Within r2SCAN on HSE06 geometries, the vacancy in diamond cubic Si in Fd-3m (charge -1, spin 1/2, about C2v symmetry, nucleus: Si with 3 Si at 2.35 to 2.40 Å, with the most spin, mean of 2 alike) (remark: not the lowest state that a search found; the ground state is unsure; the isotropic part lacks core polarization) is found to have an isotropic hyperfine interaction with the ²⁹Si nucleus of -373 MHz and a ²⁹Si anisotropic hyperfine parameter b (with A∥ = a + 2b) of -24.1 MHz.